Simulation summary

Zr3RhAu2Zn3 [P-62m] | r²SCAN | bulk modulus 140 GPa
rhombohedral LiTaF6 [R-3] | GW (G0W0 from r²SCAN) | calculated least direct gap 11.36 eV | quasiparticle weight at valence top 0.79 | quasiparticle weight at conduction bottom 0.85 | calculated band gap with spin-orbit coupling 11.16 eV | calculated least direct gap with spin-orbit coupling 11.22 eV
C20H24CuN2O4 [P-1] | r²SCAN+rVV10 shifted to the HSE06 gap | refractive index at long wavelengths 1.73 | electronic permittivity 2.99 | refractive index at 589 nm 1.76 | birefringence at long wavelengths 0.308 | birefringence at 589 nm 0.342 | Abbe number 30
TlAcGeS4 [P21/m] | r²SCAN+rVV10 | nearest neighbours (Ge–S) 2.18 Å | nearest neighbours (Ac–S) 2.99 Å | nearest neighbours (Tl–S) 3.24 Å
orthorhombic Na2Ba4Tc2O11 [Amm2] | r²SCAN | volume 15 Å³/atom
rhombohedral Cs3Y2(NH2)9 [R-3c] | r²SCAN | electrons per atom (filled shells, H 1s) 0.4 | band centre from the valence band top (filled shells, H 1s) -5.81 eV
monoclinic SrAg2SiSe2S2 [C2] | r²SCAN | formation energy -0.9 eV/atom
rhombohedral Ca4LaY3Se8 [R-3m] | r²SCAN+rVV10 | electrons per atom (filled shells, La 5d) 2.3 | electrons per atom (filled shells, La 4f) 0.2 | band centre from the Fermi level (filled shells, La 4f) -3.03 eV | electrons per atom (filled shells, Y 4d) 2.1 | electrons per atom (filled shells, Se 4p) 4.9 | band centre from the Fermi level (filled shells, Se 4p) -4.71 eV